[rev-vdW-DF2] reaction HCl* → Cl* + H* on Si-terminated MnP-type RhSi(011) (axes b < a < c) precovered with 8.8 Cl per nm², supercell area of 1.58 nm² (remark: this method missed its lab check on clean surfaces' barriers; the saddle has no imaginary mode on a rigid slab; any barrier to entering the layer is left out): E_a,app (from the gas-phase reactant) = 0.23 eV
[r2SCAN+rVV10//rev-vdW-DF2] the reaction CH3CH2I* → CH2CH2I* + H* on Ir(111) precovered with 7.8 CO per nm², 1.03 nm² cell (remark: the same calculation in rev-vdW-DF2 missed its lab check on clean surfaces' barriers; the barrier may be too high, as the path starts above the reactants' lowest state; the layer rearranges into a higher form than its reference, and a lower one may exist): E_a,app (from the gas-phase reactant) = 0.52 eV, transition-state energy relative to that on the clean surface, both referenced to the gas phase = 1.71 eV
[rev-vdW-DF2] the reaction Mo((CH3)3CN)2(N(CH3)2)2* → Mo((CH3)3CN)2(CH3NCH2)(N(CH3)2)* + H* on Mo(321) precovered with 3.0 N(CH3)2 per nm², 1.67 nm² cell (remark: this method missed its lab check on clean surfaces' barriers; any barrier to entering the layer is left out; further bonds break past the saddle): E_a,app (from the gas-phase reactant) = 0.43 eV
[optB88-vdW//rev-vdW-DF2] surface reaction (CH3)2NNH2(ads) → N(CH3)2(ads) + NH2(ads) on CH2CHCH2-covered Ru(0001) (2.9 CH2CHCH2 per nm²), supercell area of 1.02 nm² (remark: the same calculation in rev-vdW-DF2 missed its lab check on clean surfaces' barriers; any barrier to entering the layer is left out): E_a,app (from the gas-phase reactant) = -0.74 eV
[rev-vdW-DF2] reaction Si2H6* → 2 SiH3* on Rh(111) precovered with 2.5 Me-amd per nm², 1.57 nm² cell, Me-amd: N,N'-dimethylacetamidinate (remark: this method missed its lab check on clean surfaces' barriers; the path may rise further; only an estimate, as no saddle converged; further bonds break past the saddle): E_a,app (from the gas-phase reactant) = -0.23 eV
[r2SCAN+rVV10//rev-vdW-DF2] decomposition of HF* to F* and H* on the (10-12) surface of NbSi2, Si-terminated and precovered with 16.3 F per nm², supercell area of 1.53 nm² (remark: the same calculation in rev-vdW-DF2 missed its lab check on clean surfaces' barriers; the layer has a lower arrangement that the search missed; the barrier may be too high, as the path starts above the reactants' lowest state; the surface itself rearranges; the layer rearranges into a higher form than its reference, and a lower one may exist; may include a further rebuilding of the surface): E_a,app (from the gas-phase reactant) = 0.96 eV, transition-state energy relative to that on the clean surface, both referenced to the gas phase = 1.04 eV
[RPBE//rev-vdW-DF2] the reaction SiH2I2* → SiHI2* + H* on Si-terminated tetragonal WSi2(112) precovered with 6.4 Br per nm², 1.24 nm² cell (remark: the layer has a lower arrangement that the search missed; the surface itself rearranges; the layer rearranges into a higher form than its reference, and a lower one may exist): E_a,app (from the gas-phase reactant) = 3.13 eV
[rev-vdW-DF2] the reaction Ni(CH2CHCH2)(Cp)* → Ni(cyclo[CCHCHCHCH])(CH2CHCH2)* + H* on Ni/Si-terminated NiSi(111) precovered with 2.6 N(CH3)2 per nm², 1.16 nm² cell (remark: this method missed its lab check on clean surfaces' barriers; the barrier may be too high, as the path starts above the reactants' lowest state; the layer rearranges into a higher form than its reference, and a lower one may exist; any barrier to entering the layer is left out): E_a,app (from the gas-phase reactant) = -0.17 eV
[rev-vdW-DF2] the reaction Co(tmeda)Cl2* → Co(CH3N(CH3)CH2CHN(CH3)CH3)Cl2* + H* on Si-terminated CoSi2(111) precovered with 6.1 Co per nm², 1.49 nm² cell, tmeda: tetramethylethylenediamine (remark: this method missed its lab check on clean surfaces' barriers; the barrier may be too high, as the path starts above the reactants' lowest state): E_a,app (from the gas-phase reactant) = -1.34 eV
[optB88-vdW//rev-vdW-DF2] decomposition of SiCl3I* to SiCl2I* and Cl* on the Sc/Si-terminated (010) surface of ScSi indexed with c < a < b (remark: the same calculation in rev-vdW-DF2 missed its lab check; it probably has a faster way to split; only an estimate, as no saddle converged; a reactant or product has no intact minimum): E_a,app (from the gas-phase reactant) = -0.46 eV
[RPBE//rev-vdW-DF2] the reaction AlH(CH3)2* → Al(CH3)2* + H* on Al-terminated θ-CuAl2(001) precovered with 9.6 Cl per nm², 1.46 nm² cell (remark: the layer has a lower arrangement that the search missed; the surface itself rearranges; the layer rearranges into a higher form than its reference, and a lower one may exist; may include a further rebuilding of the surface; any barrier to entering the layer is left out): E_a,app (from the gas-phase reactant) = -0.13 eV
[rev-vdW-DF2] dissociation of adsorbed SiH2Cl2 into adsorbed SiHCl2 and H on the Ta-covered, Si-terminated TaSi2(10-12) surface (17.7 Ta nm⁻²), supercell area of 1.53 nm² (remark: this method missed its lab check on clean surfaces' barriers; the layer has a lower arrangement that the search missed; the barrier may be far too high, as the path may not begin at the reactant's lowest pose; the saddle is mainly another motion than the bond's breaking; further bonds break past the saddle): E_a,app (from the gas-phase reactant) = -0.85 eV
[rev-vdW-DF2] cleavage of SiHCl3* into SiHCl2* and Cl* on CoSi(100) with Co/Si termination and 1.9 preadsorbed Cp per nm², supercell area of 1.56 nm² (remark: this method missed its lab check on clean surfaces' barriers; any barrier to entering the layer is left out; DFT didn't follow the whole path): E_a,app (from the gas-phase reactant) = -0.41 eV
[rev-vdW-DF2] elementary step Si3H8* → SiH3SiHSiH3* + H* on NiSi2(111) (Si termination) with CO pre-adsorbed at 7.8 per nm², supercell area of 1.15 nm² (remark: this method missed its lab check on clean surfaces' barriers; the layer has a lower arrangement that the search missed; counts from the reactant's rearranged layer; the top may be too high, as its layer is in a higher form than the reactant's; the layer is metastable): E_a,app (from the gas-phase reactant) = 0.01 eV, transition-state energy relative to that on the clean surface, both referenced to the gas phase = 0.05 eV
[RPBE//rev-vdW-DF2] reaction Sc(Me-amd)Cp2* → Sc(cyclo[CCHCHCHCH])(Me-amd)(Cp)* + H* on Al/Sc-terminated Al3Sc(111) precovered with 6.9 H per nm², 2.03 nm² cell, Me-amd: N,N'-dimethylacetamidinate (remark: the surface itself rearranges; the search may have missed a lower arrangement of the layer): E_a,app (from the gas-phase reactant) = 1.86 eV
[r2SCAN+rVV10//rev-vdW-DF2] dissociation of adsorbed SiH3Cl into adsorbed SiH3 and adsorbed Cl on Ni-terminated δ-Ni2Si(100), axes ordered b < a < c, at a PF3 precoverage of 2.9 nm⁻², supercell area of 1.05 nm² (remark: the same calculation in rev-vdW-DF2 missed its lab check on clean surfaces' barriers; the barrier may be too high, as the path starts above the reactants' lowest state; the layer rearranges into a higher form than its reference, and a lower one may exist): E_a,app (from the gas-phase reactant) = -1.16 eV, transition-state energy relative to that on the clean surface, both referenced to the gas phase = 0.34 eV
[rev-vdW-DF2] reaction SiH3CH3* → SiH2CH3* + H* on Si-terminated IrSi(011) (axes b < a < c) precovered with 2.5 CH2CHCH2 per nm², supercell area of 1.57 nm² (remark: this method missed its lab check on clean surfaces' barriers; any barrier to entering the layer is left out): E_a,app (from the gas-phase reactant) = -0.07 eV
[rev-vdW-DF2] bond scission in adsorbed SiCl3I yielding SiCl2I* + Cl* on the Si/Ti-terminated (131) plane of the C54 polymorph of TiSi2 (Miller indices for a < b < c) (remark: this method missed its lab check; it probably has a faster way to split; further bonds break past the saddle): E_a,app (from the gas-phase reactant) = -2.14 eV
[optB88-vdW//rev-vdW-DF2] the reaction Si3H8* → SiH3SiH2SiH2* + H* on Ru/Si-terminated CsCl-type RuSi(110) precovered with 12.3 O per nm², 0.97 nm² cell (remark: the same calculation in rev-vdW-DF2 missed its lab check on clean surfaces' barriers; the layer has a lower arrangement that the search missed; the surface itself rearranges; counts from the reactant's rearranged layer; the search may have missed a lower arrangement of the layer; may include a further rebuilding of the surface; any barrier to entering the layer is left out): E_a,app (from the gas-phase reactant) = 0.01 eV
[RPBE//rev-vdW-DF2] reaction NiCp(NO)* → Ni(NO)* + (Cp)* on Al/Ni-terminated NiAl(110) precovered with 3.0 (Cp) per nm², supercell area of 1.64 nm² (remark: a lower path may have been missed; only an estimate, as no saddle converged): E_a,app (from the gas-phase reactant) = 2.36 eV
[optB88-vdW//rev-vdW-DF2] the reaction HF* → F* + H* on Al-terminated Al3Ti(110) precovered with 15.0 F per nm², 1.4 nm² cell (remark: the same calculation in rev-vdW-DF2 missed its lab check on clean surfaces' barriers; the layer has a lower arrangement that the search missed; the barrier may be too high, as the path starts above the reactants' lowest state; the surface itself rearranges; counts from the reactant's rearranged layer; the top may be too high, as its layer is in a higher form than the reactant's; may include a further rebuilding of the surface; a lower path, on which other bonds change too, may exist; the saddle is mainly another motion than the bond's breaking): E_a,app (from the gas-phase reactant) = 1.31 eV, transition-state energy relative to that on the clean surface, both referenced to the gas phase = 1.42 eV
[r2SCAN+rVV10//rev-vdW-DF2] dissociation of adsorbed TaF5 into adsorbed TaF4 and F on the H-covered, Al-terminated Al3Ta(110) surface (17.2 H nm⁻²), supercell area of 1.4 nm² (remark: the same calculation in rev-vdW-DF2 missed its lab check on clean surfaces' barriers; the surface itself rearranges; the search may have missed a lower arrangement of the layer; may include a further rebuilding of the surface; any barrier to entering the layer is left out): E_a,app (from the gas-phase reactant) = -0.97 eV
[RPBE//rev-vdW-DF2] the reaction MoCl5* → MoCl4* + Cl* on Si-terminated Mo3Si(110) precovered with 5.9 CH3 per nm², 1.35 nm² cell (remark: the layer rearranges into a higher form than its reference, and a lower one may exist): E_a,app (from the gas-phase reactant) = 1.35 eV, transition-state energy relative to that on the clean surface, both referenced to the gas phase = 3.10 eV
[RPBE//rev-vdW-DF2] elementary step CH3CH(CH3)CH(CH3)CH3* → CH3CH(CH3)C(CH3)CH3* + H* at the Al/Ru-terminated (110) surface of RuAl: E_a,app (from the gas-phase reactant) = 1.51 eV
[optB88-vdW//rev-vdW-DF2] reaction SiH2I2* → SiH2I* + I* on Si-terminated PtSi(011) (axes b < a < c) precovered with 6.3 I per nm², supercell area of 1.58 nm² (remark: the same calculation in rev-vdW-DF2 missed its lab check on clean surfaces' barriers; the barrier may be too high, as the path starts above the reactants' lowest state; the layer rearranges into a higher form than its reference, and a lower one may exist): E_a,app (from the gas-phase reactant) = 1.22 eV